{"compound": "CsCdInS3", "space_group": "C2/c", "method": "r²SCAN+rVV10", "mass density [g/cm³]": 4.31, "formation energy ΔEcp relative to the most competing phases [meV atom⁻¹]": -2, "atomization energy per atom [eV/atom]": 3.40}
{"compound": "Cd5Te4S", "space_group": "R3m", "system": "(11-20) surface", "method": "r²SCAN+rVV10", "valence band maximum below the vacuum level [eV]": 5.6}
{"compound": "orthorhombic SrPbO3", "space_group": "Pnma", "method": "DFT (r2SCAN)", "magnetic moment [Bohr magnetons per atom]": 0.0}
{"compound": "Tl4Zr2Sc2C3", "space_group": "#166", "method": "DFT (r2SCAN)", "formation energy per atom [eV/atom]": -0.6}
{"compound": "BiCuO2", "space_group": "P21/m", "method": "r²SCAN+U", "volume [Å³ per atom]": 17}
{"compound": "OsAsP", "space_group": "#61", "method": "DFT (r2SCAN)", "volume [Å³ per atom]": 16}
{"compound": "Hg10GeTcSe4S8", "space_group": "Pc", "method": "r²SCAN+rVV10", "mass density [g/cm³]": 7.45, "formation energy ΔEcp relative to the most competing phases [meV atom⁻¹]": 182, "atomization energy per atom [eV/atom]": 2.36}
{"compound": "Sc9CsSe12", "space_group": "#157", "method": "DFT (PBEsol)", "magnetic moment [Bohr magnetons per atom]": 0.0}